DFT results

compound & symmetry & functional & E_form [eV per atom] \\
\hline
TaNb2W3 & P4/mmm & PBEsol & -0.07 \\
BaCaCoNaN & Imma & PBEsol & -0.19 \\